Computed values

Formula  Space group  Case  Method  Remark  Isotropic ⁷³Ge hyperfine constant [MHz]  ⁷³Ge dipolar hyperfine constant T (A∥ = a_iso + 2T) [MHz]
diamond-cubic Ge  Fd-3m  S on Ge's site next to Si on Ge's site, at the measured lattice, charge +1, spin 1/2, about Cs symmetry, nucleus: Ge with 4 Ge at 2.42 to 2.44 Å, 2.42 Å from the atom with the most spin  r2SCAN on HSE06 geometries  the isotropic part lacks core polarization  -1.32  -1.34